MACE-MPA-0+D3(BJ) (machine-learned potential) predicts that ordered Ba0.5Ca0.5O (P6_3/mmc, hexagonal) has a bulk modulus of 86 GPa. DFT-PBEsol gives YInS2 (R-3m, rhombohedral) a bulk modulus of 48 GPa. MACE-MPA-0 (machine-learned potential) predicts that Sr2IrZn (R3m, rhombohedral) has a bulk modulus of 25 GPa. rVV10 gives NiIn2S4 (C2/m) a bulk modulus of 41 GPa. DFT-PBEsol gives BaZnGaSn2 (I-4m2, tetragonal) a bulk modulus of 48 GPa. rigid-ion Morse (force field) predicts that MgZn5O6 (P-3m1, trigonal) has a bulk modulus of 187 GPa. rVV10 gives Te4O4SeS3 (Cm) a bulk modulus of 32 GPa. PET-OMat-S (machine-learned potential) predicts that ordered Mg0.25Cd0.75S0.25Se0.75 (R3m, rhombohedral) has a bulk modulus of 46 GPa. PET-OMat-S (machine-learned potential) predicts that Li2GaBS4 (I-4, tetragonal) has a bulk modulus of 53 GPa. DFT (LDA) predicts that AgHg2GaS4 (I-42m, tetragonal) has a bulk modulus of 71 GPa. PET-OMat-S (machine-learned potential) predicts that Pd2AuCu2 (C2/m) has a bulk modulus of 150 GPa. DFT-PBEsol predicts that Au2InSn7 (P1, triclinic) has a bulk modulus of 62 GPa.